Crystal	System	Method	Remark	Thermodynamic charge transition level ε(+1/0) referenced to the GaN valence band maximum [eV]
near-interface H_i at the GaN(0001)/Al₂SiO₅ interface	depth 2.8 Å in amorphous Al₂SiO₅ from interface 2 (N-polar (0001̄) GaN/a-Al₂SiO₅), q = +1: bonded to 1 O, q = -1: bonded to 1 Al	DFT (r2SCAN)	one site in one model; one charge is only metastable; its depth differs with its charge; the same calculation in HSE06 missed its lab check	4.03